scalar-relativistic ωB97M-V predicts that an isolated neutral Li–In atom pair (lowest electronic state found, head-on collision, by centre-of-mass energy) (remark: not checked against measurements) has a distance of closest approach (at 1 eV) of 1.911 Å, a distance of closest approach (at 3 eV) of 1.646 Å, a distance of closest approach (at 10 eV) of 1.312 Å, a distance of closest approach (at 30 eV) of 1.023 Å, a distance of closest approach (at 100 eV) of 0.750 Å and a distance of closest approach (at 300 eV) of 0.520 Å.

scalar-relativistic Hartree-Fock gives an isolated neutral K–Se atom pair (lowest electronic state found, head-on collision, by centre-of-mass energy) (remark: not checked against measurements) a distance of closest approach (at 1000 eV) of 0.532 Å and a distance of closest approach (at 3000 eV) of 0.3606 Å.